Calculated properties

[ωB97M(2)//PBE0-D3(BJ)] gas-phase reaction WCp2H2 + HF → WCpH2F + CpH (remark: not checked against measurements; the barrier from the reactants' complex may be much higher): enthalpy of activation, ΔH‡, at T = 298 K for a single step, with separated reactants as the zero of enthalpy = 156.5 kJ mol⁻¹
[PBE0-D3(BJ)] gas-phase reaction SbMe3 + HF → SbMe2F + CH4 (remark: not checked against measurements; the barrier from the reactants' complex may be much higher): enthalpy of activation, ΔH‡, at T = 298 K for a single step, with separated reactants as the zero of enthalpy = 118.3 kJ mol⁻¹, activation entropy at 298 K and 1 bar for a single step, relative to separated reactants = -135 J/(mol K)
[ωB97M-V//PBE0-D3(BJ)] the gas-phase reaction Mg(OiPr)2 → MgH(OiPr) + Me2CO (remark: not checked against measurements; the saddle lies below the separated products): ΔH‡_298K for a single step = 114.4 kJ mol⁻¹, Δ‡G (one step, 298 K, 1 bar) = 114 kJ mol⁻¹, Δ‡G (one step, 500 K, 1 bar) = 113 kJ mol⁻¹, Δ‡G (one step, 700 K, 1 bar) = 111 kJ mol⁻¹
[r2SCAN-D4//ωB97X-D3(BJ)] silyl-transfer reaction Al(CH3)3 + SiH2Cl2 → Al(SiHCl2)(CH3)2 + CH4 in the gas phase (remark: not checked against measurements): enthalpy of activation at 298 K (singlet pathway, from separated reactants) = 96.0 kJ mol⁻¹
[ωB97M-V//PBE0-D3(BJ)] the gas-phase reaction BH2OH → BHO + H2 (remark: this method missed its lab check on main-group barriers): activation enthalpy ΔH‡ at 298 K, one step = 234.2 kJ mol⁻¹
[r2SCAN-D4//PBE0-D3(BJ)] gas-phase reaction SiH3(NMe2) → SiH4 + MeN=CH2 (remark: not checked against measurements): ΔH‡_298K for a single step = 305.6 kJ mol⁻¹
[PBE0-D3(BJ)] the gas-phase reaction Al(dmap)(CH3)2 → Al(CH3N(CH3)CH2CH(CH2)O)(CH3) + CH4, dmap: 1-dimethylamino-2-propoxide (remark: the same calculation in ωB97M-V missed its lab check on main-group barriers): activation enthalpy ΔH‡ at 298 K, one step = 263.3 kJ mol⁻¹, S(TS) − S(reactants) at 298 K and 1 bar, single step = -24 J/(mol K)
[r2SCAN-D4//PBE0-D3(BJ)] the gas-phase reaction B(OMe)3 + HF → BF(OMe)2 + MeOH (remark: not checked against measurements; the barrier from the reactants' complex may be much higher): enthalpy of activation, ΔH‡, at T = 298 K for a single step, with separated reactants as the zero of enthalpy = 56.6 kJ mol⁻¹
[r2SCAN-D4//PBE0-D3(BJ)] gas-phase reaction W(NtBu)2(OiPr)2 → W(NtBu)2H(OiPr) + Me2CO (remark: not checked against measurements): ΔH‡_298K for a single step = 152.8 kJ mol⁻¹
[ωB97M-V//PBE0-D3(BJ)] gas-phase reaction Se(NiPr2)2 → Se(NHiPr)(NiPr2) + propene (remark: not checked against measurements): ΔH‡_298K for a single step = 268.5 kJ mol⁻¹, Δ‡G (one step, 298 K, 1 bar) = 272 kJ mol⁻¹, Δ‡G (one step, 500 K, 1 bar) = 273 kJ mol⁻¹, Δ‡G (one step, 700 K, 1 bar) = 274 kJ mol⁻¹
[PW6B95-D3(BJ)//ωB97X-D3(BJ)] gas-phase reaction MoOF4 + Si(OH)(NH2)3 → MoO(OSi(NH2)3)F3 + HF, second reactant: a molecular model of a silanol on nitride; surface modeled: silicon nitride (remark: not checked against measurements): enthalpy of activation at 298 K (singlet pathway, from separated reactants) = -3.9 kJ mol⁻¹
[ωB97M(2)//PBE0-D3(BJ)] gas-phase reaction AlH(CH3)Cl → AlCl + CH4 (remark: the same calculation in ωB97M-V missed its lab check on main-group barriers; the program warned about an electronic state): activation enthalpy ΔH‡ at 298 K, one step = 345.9 kJ mol⁻¹
[CCSD(T)//PBE0-D3(BJ)] the gas-phase reaction GeMe3(NHiPr) → GeHMe3 + HN=CMe2 (remark: not checked against measurements): ΔH‡_298K for a single step = 297.6 kJ mol⁻¹
[CCSD(T)//PBE0-D3(BJ)] gas-phase reaction Rh(acac)(cod) + H2 → RhH(cod) + Hacac, acac: acetylacetonato, cod: 1,5-cyclooctadiene (remark: not checked against measurements; the saddle lies below the separated products; oxidative addition wasn't searched): enthalpy of activation, ΔH‡, at T = 298 K for a single step, with separated reactants as the zero of enthalpy = 121.2 kJ mol⁻¹
[r2SCAN-D4//ωB97X-D3(BJ)] gas-phase ligand exchange Pt(MeCp)(CH3)3 + SiH2Cl2 → PtH(MeCp)(CH3)2 + SiHCl2CH3 (remark: not checked against measurements; part of the path wasn't followed, so the barrier may be higher): enthalpy of activation at 298 K (singlet pathway, from separated reactants) = 120.8 kJ mol⁻¹
[PBE0-D3(BJ)//ωB97X-D3(BJ)] the gas-phase insertion SiF4 + SiCl2 → SiCl2FSiF3 (remark: the same calculation in ωB97M-V missed its lab check on activation energies): enthalpy of activation at 298 K (singlet pathway, from separated reactants) = 60.4 kJ mol⁻¹
[ωB97M(2)//PBE0-D3(BJ)] gas-phase reaction BiEt3 + NH3 → BiEt2(NH2) + C2H6 (remark: not checked against measurements; the barrier from the reactants' complex may be much higher): enthalpy of activation, ΔH‡, at T = 298 K for a single step, with separated reactants as the zero of enthalpy = 188.4 kJ mol⁻¹
[r2SCAN-D4//ωB97M-V] gas-phase reaction SeHCl → Se + HCl (remark: not checked against measurements; the products need a change of spin): ΔH‡_298K for a single step = 193.4 kJ mol⁻¹
[PBE0-D3(BJ)//ωB97X-D3(BJ)] the gas-phase reaction Mo(MeCp)(CO)(NO) + cyclo[NHSiH2NHSiH2] → MoH(cyclo[NSiH2NHSiH2])(MeCp)(CO)(NO), second reactant: a molecular model of a silazane ring of two Si; surface modeled: silicon nitride (remark: not checked against measurements; a structure keeps a stray imaginary mode): enthalpy of activation at 298 K (singlet pathway, from separated reactants) = -33.1 kJ mol⁻¹
[ωB97M(2)//PBE0-D3(BJ)] gas-phase reaction Hf(NMe2)3(NEtMe) → Hf(NHMe)(NMe2)3 + C2H4 (remark: not checked against measurements): ΔH‡_298K for a single step = 278.2 kJ mol⁻¹
[r2SCAN-D4//ωB97X-D3(BJ)] silyl-transfer reaction GeCl4 + SiH2Cl2 → GeCl3SiHCl2 + HCl in the gas phase (remark: not checked against measurements): enthalpy of activation at 298 K (singlet pathway, from separated reactants) = 224.7 kJ mol⁻¹
[r2SCAN-D4//PBE0-D3(BJ)] gas-phase reaction TaBr5 + SiH4 → TaHBr4 + SiH3Br (remark: not checked against measurements): enthalpy of activation, ΔH‡, at T = 298 K for a single step, with separated reactants as the zero of enthalpy = 70.0 kJ mol⁻¹
[optB88-vdW//PBE0-D3(BJ)] gas-phase reaction Zr(CH3)2Cp2 → Zr(CH2)Cp2 + CH4 (remark: the same calculation in ωB97M-V missed its lab check on main-group barriers): activation enthalpy ΔH‡ at 298 K, one step = 143.2 kJ mol⁻¹
[ωB97M-V//ωB97X-D3(BJ)] the gas-phase ligand exchange TiCl4 + Si2H6 → TiHCl3 + SiH3SiH2Cl (remark: not checked against measurements): enthalpy of activation at 298 K (singlet pathway, from separated reactants) = 119.3 kJ mol⁻¹